Ag6PbBr8 in Fm-3m | r2SCAN+rVV10 | bulk modulus: 41 GPa
Ta4FeP in P4/mcc, #124 | r²SCAN | bulk modulus: 230 GPa